Within r2SCAN meta-GGA, Fe1 O2 (space group Pbcn, no. 60) is found to have a bulk modulus of 203 GPa.